Calculated properties

B2GP-PLYP-D3(BJ)//ωB97X-D3(BJ) predicts that the gas-phase dissociative electron attachment e⁻ + MoHCl3 → MoCl3 + H⁻ (remark: not checked against measurements) has a thermochemical reaction threshold ΔE(0 K) of 1.87 eV.
ωB97M-V//ωB97X-D3(BJ) predicts that the gas-phase dissociative ionization e⁻ + GaH(OMe) → Ga(OMe)⁺ + H + 2 e⁻ (remark: not checked against measurements) has a thermochemical reaction threshold ΔE(0 K) of 9.90 eV.